DFT results

PtGaGe (F-43m) / PBEsol with the coupling to phonons / electronic heat capacity coefficient γel 3.58 mJ/(mol K²)